Q: What does DFT-LDA give for IrRh2Al (space group No. 123) (remark: doubtful: it includes the strain energy of another functional's geometry)?
A: The energy of formation is -0.42 eV per atom.

Task: estimate the optB86b-vdW result for BaPbTi2O6 (space group No. 107) (remark: doubtful).
Answer: mean electron mass 0.88 electron masses

Task: estimate the DFT (PBEsol) result for PdPb2 (space group I4/mcm).
Answer: density of states within about 0.2 eV of the Fermi level 0.508 states/eV per atom

Task: estimate the DFT (PBEsol) result for NaLiNbO2 (space group P3m1) (remark: doubtful: it includes the strain energy of another functional's geometry).
Answer: energy of formation -1.75 eV per atom

Task: estimate the AM05 result for Ag8S (space group No. 71).
Answer: density of states within about 0.2 eV of the Fermi level 0.186 states/eV per atom

Task: estimate the HSEsol result for a freestanding sheet of CrPCl (remark: doubtful).
Answer: ionization potential 6.99 eV

Q: What does r²SCAN+rVV10 give for scheelite-type YVO4 (space group No. 88) (remark: doubtful: it includes the strain energy of another functional's geometry)?
A: The energy of formation is -3.34 eV per atom.

Task: estimate the HSE06@PBE result for a freestanding sheet of Pt4SeS7 (+1% biaxial strain in its plane).
Answer: calculated band gap 2.40 eV